Calculated properties

We ran r²SCAN+rVV10 on RaHfS3 (Pnma) and found that its static relative permittivity is 20.4.
Experimentally, BN (phase not stated) has a static permittivity of 7.1 (298 K, from infrared measurement). We ran r²SCAN+D4 on BN (#44) and found that its static relative permittivity is 4.6.
When CdIr2Te4 (#227) is calculated with r²SCAN+rVV10, the static relative permittivity is 15.4.
We ran PBEsol on TlCuThTe3 (#63) and found that its static relative permittivity is 22.8.
When BaBeB2O5 (C2) is calculated with r²SCAN+rVV10, the static relative permittivity is 7.4.
We ran r²SCAN+rVV10 on SbS2 (#12) and found that its static relative permittivity is 90.8.
When CdHSI (#31) is calculated with r2SCAN, the static relative permittivity is 13.1.
When KVBr6 (#82) is calculated with r²SCAN+rVV10, the static relative permittivity is 20.3.
When LiCaScN2 (#156) is calculated with r²SCAN+rVV10, the static relative permittivity is 13.8.
We ran r2SCAN on Li4(BH4)Cl3 (#36) and found that its static relative permittivity is 5.2.
We ran r2SCAN on MgCdGeSe4 (I-4) and found that its static relative permittivity is 9.0.
When NaCaSb (Pnma) is calculated with r²SCAN+rVV10, the static relative permittivity is 15.7.
As measured, KF (Fm-3m) has a static permittivity of 5.5 (table mostly at 300 K). When KF (Pm-3m) is calculated with r2SCAN, the static relative permittivity is 8.2.
When wolframite-type GaTaO4 is calculated with r2SCAN, the static relative permittivity is 21.3.
We ran PBEsol on CaMgZr2N4 (#166) and found that its static relative permittivity is 57.7.
We ran HSE06 on AlGeP (Imm2) and found that its static relative permittivity is 11.3.
In experiments on KTa0.5Nb0.5O3 (alloy), the static permittivity is 290 (at 12.5 GHz, 350 nm film on R-plane sapphire, resonant cavity). We ran r2SCAN on ordered KTa0.5Nb0.5O3 (#6) and found that its static relative permittivity is 67.6.
We ran r2SCAN on OsSbAs (#31) and found that its static relative permittivity is 30.2.
We ran r2SCAN on Mg4V3O10(AsO4) (#8) and found that its static relative permittivity is 19.7.
When Y2ZrO5 (P-1) is calculated with LDA, the static relative permittivity is 17.4.
When RbTi2N3 (#164) is calculated with PBEsol, the static relative permittivity is 100.8.
We ran r²SCAN+D4 on Zn2P2S6 (#12) and found that its static relative permittivity is 13.4.
When Cs3VTe2S2 (#42) is calculated with r²SCAN+rVV10, the static relative permittivity is 7.3.
When ZnSi2O5 (#66) is calculated with r2SCAN, the static relative permittivity is 4.8.
We ran r²SCAN+D4 on Ga3AsO6 (#147) and found that its static relative permittivity is 9.8.
When rankinite (Ca3Si2O7) is calculated with r2SCAN, the static relative permittivity is 9.0.
When SrZrN2 (#166) is calculated with r2SCAN, the static relative permittivity is 178.1.
We ran r2SCAN on Zr(SeO3)2 (#4) and found that its static relative permittivity is 11.6.
When rhombohedral YOF (R-3m) is calculated with r2SCAN, the static relative permittivity is 12.3.
We ran r2SCAN on KNa2(IO3)3 (#158) and found that its static relative permittivity is 7.2.
We ran r2SCAN on NaLiPdSe2 (#36) and found that its static relative permittivity is 13.5.
We ran r2SCAN on TlScS2 (#166) and found that its static relative permittivity is 29.6.